{"formula": "LiBaP", "sg": "P-62m, no. 189", "xc": "PBE+D3(BJ)", "bulk modulus [GPa]": 40}
{"formula": "InAlO3", "sg": "R3c, no. 161", "xc": "PET-OMAD-S (machine-learned potential)", "volume [Å³/atom]": 10.2}
{"formula": "In4Ga4P5As3", "sg": "Cm, no. 8", "xc": "PBE+D3(BJ)", "volume [Å³/atom]": 24.2}
{"formula": "TiTaRu2", "sg": "Fm-3m, no. 225", "xc": "r²SCAN", "mean Fermi velocity [10⁵ m/s]": 3.553}